Nb4S2Te5Se, freestanding sheet / DFT-PBEsol / mixing energy relative to isostructural Nb2SSe3 and Nb2STe3 sheets -5.290 meV/atom